formula & space group & case & method & remark & result \\
\hline
Ag2Cu2TeO6 & C2/m & (010) surface, 4.4 Å film & PBEsol+DMFT & not the ground state & largest lasting moment of a d shell in the paramagnet 0.908 μB; largest instantaneous moment of a d shell 0.970 μB \\
V₂Ga & Fmmm & - & DFT (r2SCAN) & - & volume 13.7 Å³ per atom \\
W2Au10Zn3Pd & Amm2 & - & DFT-PBEsol & - & volume 16.1 Å³ per atom \\
Ag₂ZnGeSe₄ & C2 & - & DFT-PBEsol & - & volume 24.2 Å³ per atom \\